First-principles data

Q: What does rev-vdW-DF2 give for H2 adsorbed on Ru/Si-terminated CsCl-type RuSi(110) precovered with 14.4 Si per nm² (0.97 nm² cell) (remark: this method missed its lab check on clean surfaces; it binds differently on the clean surface)?
A: The shift in adsorption energy vs. the clean surface (positive if weaker) is 0.29 eV.

Q: What does r2SCAN with HSE06 band edges + a hydrogenic model with r2SCAN's band mass give for a Br atom occupying an O lattice site in rhombohedral lanthanum aluminate (remark: r2SCAN misplaces the host's 4f levels; the host's gap may be too narrow; this method missed its lab check)?
A: The transition level ε(+/0) measured from the VBM is 5.30 eV and the transition level ε(+/0) measured down from the CBM is 0.01 eV.

Task: estimate the RPBE on r2SCAN geometries result for an In atom occupying an Ir lattice site in IrO2 (iridium oxide) (space group P4_2/mnm) (remark: not checked against measurements).
Answer: In impurity formation energy, referenced to bulk In and bulk Ir -1.42 eV

Task: estimate the rev-vdW-DF2 result for CoCl2 on Si-precovered (16.1 nm⁻²), Si-terminated CoSi2(111) (lateral cell area: 1.12 nm²) (remark: this method missed its lab check on clean surfaces; it may split as it lands).
Answer: surface binding energy of the adsorbate, Eb (negative if bound) -3.43 eV and shift in adsorption energy vs. the clean surface (positive if weaker) 0.12 eV

Task: estimate the r2SCAN+rVV10 result for the etch step (*Ge)2(*SiF)GeF → the surface without it + GeF2(g) (GeF2 leaving, with its neighbour's F; once the site has reacted with 1 F2) on clean, dimer-reconstructed Si0.5Ge0.5(100) with buckled dimers in a p(2×2) cell (1.22 nm² slab model) (remark: not checked against measurements; one random arrangement of the alloy; other bonds change too).
Answer: reaction energy (to the separated products, at the best site found) 4.57 eV

Task: estimate the HSE06-D3(BJ)//r2SCAN+rVV10 result for the reaction O-H* + O-Al(acac)2* → (O)2Al(acac)* + Hacac (later ligand exchange; following O-H* + Al(acac)3 → O-Al(acac)2* + Hacac; the grafted Al is bonded to one O of the surface) on OH-covered a-SiO2 with 4.1 OH sites per nm² (lateral cell size 1.45 nm²) (remark: r2SCAN+rVV10 missed its lab check on barriers; may be largely strain; one patch of a glass that a learned potential made).
Answer: barrier height ΔE‡ 1.39 eV, Ea,rev (from adsorbed products) 0.26 eV and overall Ea (max. rise from any state to a later state, incl. desorption) 1.85 eV

Task: estimate the r2SCAN+rVV10//rev-vdW-DF2 result for the reaction CHCHCCH(O)CH2CH2CC* → CHCHCCH(O)CH2CHCC* + H* on Rh(100) (remark: the same calculation in rev-vdW-DF2 missed its lab check).
Answer: activation barrier relative to the adsorbed reactant 1.20 eV

Q: What does binary-encounter-Bethe (BEB) theory on Hartree-Fock orbitals with an ωB97M-V threshold give for gaseous GeH(OMe)3 (name: trimethoxygermane) (remark: this method missed its lab check)?
A: The total electron ionization (EI) cross-section maximum is 15.5 Å².

Q: What does PW6B95-D3(BJ)//ωB97X-D3(BJ) give for the bimolecular gas-phase exchange ZrF4 + SiCl4 → ZrClF3 + SiCl3F (remark: not checked against measurements; part of the path wasn't followed, so the barrier may be higher)?
A: The enthalpy barrier at 298 K for the singlet channel relative to the free reactants is 39.1 kJ mol⁻¹.

Q: What does r2SCAN with semicore states give for a Ga atom (bonded to 5 O at 1.83 to 2.06 Å) in amorphous In-Ga-Zn-O (In:Ga:Zn = 3:1:1) (pristine, quenched model 5) (remark: such values missed their lab check; a learned potential made the glass)?
A: The NQCC C_Q for Ga-71 is 22.9 MHz.

Q: What does r2SCAN+rVV10 give for SnS-type Janus monolayer SnGeTe2 having Ge–Te atoms on the top face and Sn–Te atoms on the bottom face (relaxed from a polar initial structure) (remark: not checked against measurements)?
A: The d_min(Sn–Te) for Sn with CN = 5 is 2.89 Å, the longest Sn-Te distance for 5-coordinate Sn is 3.34 Å, the d_min(Ge–Te) for Ge with CN = 5 is 2.72 Å and the longest Ge-Te distance for 5-coordinate Ge is 3.52 Å.

Task: estimate the hybrid DFT (HSE06) result for an O atom occupying an As lattice site in B3 aluminum arsenide (N↑ − N↓ equivalent to 1 μB at q = 0 and 0 μB at q = -1) (remark: one vibration describes it poorly; such values missed their lab check).
Answer: Huang–Rhys factor S for relaxation in charge state 0 from the geometry of charge state -1 59, energy of the effective phonon mode at charge 0, 1D configuration coordinate for the 0/-1 transition 15 meV, Huang–Rhys factor S for relaxation in charge state -1 from the geometry of charge state 0 29, energy of the effective phonon mode at charge -1, 1D configuration coordinate for the 0/-1 transition 22 meV and 0 K emission peak width (FWHM) for capture of a VBM hole by the -1 charge state 0.24 eV

Task: estimate the HSE06 on r2SCAN geometries result for an O atom (bonded to 4 Zn; 3.55 Å from the defect) at interstitial H (charge -1; as a hydroxyl; nearest metals Zn at 2.4 Å, Ga at 2.6 Å, Zn at 2.6 Å, Ga at 2.6 Å and Zn at 3.0 Å) in amorphous GaZnO_x (Ga/Zn = 1/2) (remark: such values missed their lab check; a learned potential made the glass; metals trap two of the electrons, and in HSE06 such forms are almost never as stable as charge +1).
Answer: ¹⁷O quadrupole coupling constant (C_Q) 1.22 MHz

Q: What does r2SCAN-D4//ωB97X-D3(BJ) give for the gas-phase protolysis TiCpCl3 + N2H4 → Ti(NH2NH)CpCl2 + HCl (remark: the same calculation in ωB97M-V missed its lab check on activation energies; one step's saddle wasn't found in DFT)?
A: The singlet TS enthalpy at 298 K with respect to the isolated reactants (step 1 of 2) is -1.8 kJ mol⁻¹.

Task: estimate the PBEsol on r2SCAN geometries result for vacancy-mediated Sn diffusion in Zr (zirconium) (space group P6_3/mmc) (occupying the Zr lattice site, associated with a missing Zr atom) (remark: not checked against measurements).
Answer: migration energy in the (001) plane 0.93 eV, upper limit on the migration energy for diffusion in all three dimensions 1.06 eV, highest transition-state energy among the impurity hops, referenced to the ground-state impurity–vacancy complex 0.93 eV and solute–vacancy binding energy (positive = attractive) 0.08 eV

Q: What does rev-vdW-DF2 give for the band of the free N-H stretch of hydrogen-bonded NH2 bonded to Hf and Si (the lower in wavenumber of 2 such; one mode per cell) at the reacting site before the step N-H* + N-Hf(NH2)3* → (N)2Hf(NH2)2* + NH3 (earlier: HfCl4 binds at N-H and loses Cl as HCl, then NH3 replaces the grafted group's Cl with NH2, releasing HCl (three times)) on β-Si3N4(0001) surface terminated with 6.0 NH2 and 6.0 NH per nm² (A_cell = 1.5 nm²) (remark: such values missed their lab check in r2SCAN+rVV10)?
A: The wave number (harmonic) is 3365 cm^-1.

Task: estimate the HSE06 (relaxed in HSE06) result for interstitial hydrogen in amorphous indium titanium oxide (In:Ti = 5:1) (sample #1 (155 atoms), Fermi level at the CBM, relative to ½H2) (remark: a learned potential made the glass; the activation energy is too high, to judge by measurements on In-Ga-Zn oxides; the highest saddle's energy is only estimated).
Answer: sum of the lowest formation energy and the long-range migration barrier, charge +1 0.17 eV

Q: What does PBEsol on rescaled r2SCAN geometries give for a self-supporting film (orientation (001), thickness 1.17 nm) of MoSi2 (molybdenum disilicide) (space group I4/mmm) (9 atomic planes, both sides ending in Si 1.29 Å above the adjacent Mo plane as cut, ordered N overlayer adsorbed on the upper side at 9.7 atoms nm⁻², current in the [110] direction at 300 K) (remark: not checked against measurements)?
A: The ballistic Landauer conductance per unit width at μ − EF = -0.2 eV is 4.84 G₀/nm, the ballistic Landauer conductance per unit width at μ − EF = -0.1 eV is 5.62 G₀/nm, the ballistic Landauer conductance per unit width at μ − EF = +0.1 eV is 7.49 G₀/nm and the ballistic Landauer conductance per unit width at μ − EF = +0.2 eV is 8.06 G₀/nm.

Task: estimate the DD-r2SCAN result for W on Hf's site next to Y on Zr's site in HfZrO4 (space group Pc) (an ordered alloy, in its lowest form at each charge) (remark: the supercell may bias an open shell's anisotropy; not checked against measurements).
Answer: formation energy sensitivity to equibiaxial tensile strain in the (001) plane for the defect with charge 0, ∂E_form/∂ε -35 meV/% and ∂E_form/∂ε for [100] uniaxial loading with free lateral relaxation, tensile strain positive, charge 0 -2 meV/%

Task: estimate the DD-PBE0 on r2SCAN geometries result for an extra Ag atom in silicon-rich hydrogenated amorphous silicon nitride (SiN:H) with 13% H (Fermi level at mid-gap) (remark: not checked against measurements; the glass is a bond-switching model; no lower charge was tried).
Answer: equilibrium charge state -1 e

Task: estimate the r2SCAN on HSE06 geometries result for an oxygen divacancy in zircon (ZrSiO4) (charge -1, spin 1/2, about C2 symmetry, nucleus: O with 1 Si at 1.61 Å and 2 Zr at 2.21 to 2.24 Å, 2.24 Å from the atom with the most spin, mean of 2 alike) (remark: this charge is never the stable one; in a test radical the isotropic part was over 25% off the all-electron value).
Answer: isotropic ¹⁷O HFCC -0.17 MHz and ¹⁷O dipolar hyperfine coupling T (A∥ = a_iso + 2T) -1.49 MHz

Q: What does rev-vdW-DF2 give for the band of the antisymmetric Ti-O stretch of OH bonded to three Ti (8 modes per cell) on TiN(111) capped by a complete O layer occupying the sites the next N layer would take, one O in three bearing H (A_cell = 0.9 nm²) (remark: such values missed their lab check in r2SCAN+rVV10; an idealized termination)?
A: The harmonic band position averaged over modes with intensities as weights is 346 cm^-1.

Q: What does hybrid DFT (HSE06) give for an Os atom occupying a Zr lattice site in monoclinic zirconia (charge +1, spin 3/2, about C1 symmetry, nucleus: O with 1 Os at 1.94 Å and 2 Zr at 2.23 to 2.25 Å, 1.94 Å from the atom with the most spin)?
A: The ¹⁷O principal hyperfine coupling constant (smallest in magnitude) is -4.73 MHz, the ¹⁷O principal hyperfine coupling constant (middle by magnitude) is 6.81 MHz, the largest-magnitude principal value of the ¹⁷O hyperfine tensor is -13.7 MHz and the core-polarization contribution to the ¹⁷O isotropic hyperfine coupling constant is 7.26 MHz.

Q: What does rev-vdW-DF2 give for TDMAHf on a bare nickel (100) surface (1.04 intact molecules per nm²) (remark: the same calculation in r2SCAN+rVV10 missed its lab check)?
A: The adsorption energy, negative when adsorption is favourable is -2.87 eV.

Task: estimate the HSE06 on r2SCAN geometries result for a Ga atom (neighbours O at 1.84, 1.86 and 1.87 Å; H at 1.62 Å; nearest metal Zn at 3.04 Å; 1.62 Å from the defect) at an O vacancy holding one H (charge -1; as H on metal; the missing O was bonded to 2 Ga and 1 Zn; nearest metals Ga at 1.6 Å, Zn at 2.0 Å, Ga at 2.9 Å, Zn at 3.0 Å and Zn at 3.3 Å) in amorphous Ga-Zn oxide (Ga:Zn = 1:5) (remark: such values missed their lab check; a learned potential made the glass; metals trap two of the electrons, and in HSE06 such forms are almost never as stable as charge +1; the sign means little, as η is near 1).
Answer: NQCC C_Q for Ga-71 -9.7 MHz and ηQ 0.88

Task: estimate the LAK ΔSCF on r2SCAN geometries result for an O atom (neighbours Zn at 1.97 Å (which has 4 O), In at 2.20 Å (3 O), In at 2.23 Å (6 O), In at 2.41 Å (6 O); 2.62 Å from the defect) at an O vacancy (charge 0; the missing O was bonded to 1 In and 2 Zn; nearest metals In at 1.3 Å, Zn at 1.7 Å, Zn at 2.7 Å, Zn at 2.8 Å and Zn at 3.2 Å) in amorphous In-Ga-Zn-O (In:Ga:Zn = 5:1:6) (remark: not checked against measurements; a learned potential made the glass; includes a lasting rearrangement of the glass).
Answer: ΔEB(O 1s) with respect to the pristine-film O average 0.14 eV

Task: estimate the DFT (r2SCAN) result for Si substituting for Mo at the coincidence interface of tetragonal MoSi2(110) with Si-terminated 3C-SiC(111) (substituting for Mo 1.3 Å from the interface plane, one antisite atom per 0.71 nm², matched at 4:9 surface cells, rotated by 0.1°, SiC strained by -2% and -2.3%) (remark: not checked against measurements; an idealized interface, with no sites tried inside the SiC).
Answer: segregation energy from substitutional solution in the MoSi2 bulk (negative when the solute is bound) -2.69 eV

Q: What does r2SCAN ΔSCF give for a metal with a share of the trapped electrons at interstitial H (charge -1; with two electrons trapped on metals) in amorphous In-Ga-Zn-O (In:Ga:Zn = 1:1:2) (remark: not checked against measurements; a learned potential made the glass; some sites may ionize in a larger cell; some sites aren't minima in HSE06; most sites include a lasting rearrangement of the glass; most sites are probably less stable than at charge +1)?
A: The Ga 2p XPS BE shift variability between sites where the probed atom is Ga (1 SD, n = 8) is 0.10 eV.

Task: estimate the hybrid DFT (HSE06) result for Si on C's site near the interface of nitrided SiO2 on the polar faces of 4H-SiC (3.1 Å into the 4H-SiC from interface 2, the C face, (000-1), of 4H-SiC against nitrided SiO2, at a site bonded to 4 Si) (remark: one site in one model).
Answer: net magnetic moment (spin only) in charge state 0 0.00 Bohr magnetons, shortest bond length of the Si atom, to Si, charge state 0 2.170 Å and IAO atomic charge of Si for the defect in charge state 0 -0.28 e

Task: estimate the RPBE on r2SCAN geometries result for vacancy-mediated Ca diffusion in IrSi (iridium monosilicide) (space group Pnma) (substitutional on the Si site, paired with a Si vacancy, b < a < c setting) (remark: not checked against measurements; the whole cell distorts, so it may depend on the cell's size; an upper bound; activation energies built on it missed their lab check).
Answer: migration energy along [010] 1.98 eV, upper estimate of the hopping barrier for two-dimensional migration within the (100) plane 2.60 eV, upper limit on the migration energy for diffusion in all three dimensions 2.60 eV and highest transition-state energy among the impurity hops, referenced to the ground-state impurity–vacancy complex 0.71 eV

Task: estimate the RPBE//rev-vdW-DF2 result for the surface reaction CH3NH* → CH2NH* + H* over θ-CuAl2(101) (Al/Cu termination).
Answer: activation barrier relative to the adsorbed reactant 1.46 eV

Task: estimate the RPBE//r2SCAN+rVV10 result for the etch step *InCl2 + Cl2(g) → *InCl2-Cl + Cl (on 1 As) (Cl2 splitting its Cl-Cl bond; once the site has reacted with 2 Cl2) on pristine InAs(110) surface (A = 1.57 nm² per surface cell) (remark: not checked against measurements).
Answer: adsorption energy E_ads prior to reaction, with negative values for exothermic adsorption -0.14 eV and overall reaction energy of the same dissociative step from non-interacting reactants to the most stable final state found (which may not be bonded as written) -1.68 eV